DFT results

Nb2MgC [R-3m, #166] was studied in OFR2, where its cell volume per atom equals 15.8 Å³ per atom.
Within N12, In2LiAsS2 [I-4m2, #119] is found to have a photon energy at which the absorption coefficient reaches 10 μm⁻¹ of 2.147 eV, a reflectivity at 589 nm of 26.81 %, a real part of the complex refractive index at 589 nm of 3.081, an extinction coefficient at 589 nm of 0.430, a real part of the complex refractive index at 193 nm of 1.610 and an extinction coefficient at 193 nm of 1.912.
Within N12-SX, Ga2In2P2AsSb [C2, #5] (1/1 SL) is found to have a calculated electronic band gap of 1.10 eV.
Ag4PtAu [P-3m1] (1 + 1 superlattice) was studied in GGA-PBEsol, where its E_form equals -0.03 eV per atom.